| compound | space group | case | method | remark | formation enthalpy [eV] |
|---|---|---|---|---|---|
| Au3Ag4Sn2 | C2/m, monoclinic | neutral missing gold atom (next to 8 Ag and 4 Sn), 36-atom cell, from the pure elements | DFT-PBEsol | - | 0.65 |
| Cu2Ti3O8 | C2/m, monoclinic | neutral missing titanium atom (site 2 of 2), 26-atom cell, from the pure elements | DFT (r2SCAN) | not the ground state | 13.60 |
| Sc3C2Sb | P63/mmc, hexagonal | neutral missing antimony atom, 36-atom cell, from the pure elements | PET-OMat-S (machine-learned potential) | - | 1.20 |
| WMo3Se6Te2 | P-6m2 | neutral W-on-Mo antisite (site 1 of 2), 36-atom cell, from the pure elements | OFR2 | doubtful: it includes the strain energy of another functional's geometry | 0.39 |
| MgIr2In | P4/mmm, tetragonal | neutral hydrogen interstitial, 32-atom cell, from the pure elements | DFT-PBEsol | - | -0.26 |
| HfNbTi3C5 | R3m, rhombohedral | neutral antisite titanium on the niobium sublattice, 40-atom cell, from the pure elements | hybrid DFT (HSE06) | doubtful: it includes the strain energy of another functional's geometry | -0.58 |
| ordered In0.875Al0.125As0.625Sb0.375 | Pm, monoclinic | neutral missing indium atom (site 7 of 7), 32-atom cell, from the pure elements | r²SCAN+D3(BJ)-ATM | doubtful: it includes the strain energy of another functional's geometry | 2.97 |
| Rb2AgCl7 | C2/m, monoclinic | neutral missing chlorine atom (next to 2 Cl), 40-atom cell, from the pure elements | DFT (r2SCAN) | - | 1.29 |
| ordered Sc2AgIn0.5Al0.5 | R-3m, rhombohedral | neutral antisite silver on the scandium sublattice (next to 4 Ag, 3 Al, 1 In and 6 Sc), 32-atom cell, from the pure elements | hybrid DFT (HSE06) | doubtful: it includes the strain energy of another functional's geometry | 1.01 |
| WRuCu2Al6 | Amm2, orthorhombic | neutral antisite tungsten on the copper sublattice (14-fold site), 30-atom cell, from the pure elements | hybrid DFT (HSE06) | doubtful: it includes the strain energy of another functional's geometry | 0.34 |
| TaNb2Co9 | P4/mmm, tetragonal | neutral missing niobium atom, 48-atom cell, from the pure elements | PET-OMat-S (machine-learned potential) | - | 3.78 |
| Hf5NbN6 | P-6m2, hexagonal | neutral missing niobium atom, 48-atom cell, from the pure elements | MS-PBEl | doubtful: it includes the strain energy of another functional's geometry | 2.77 |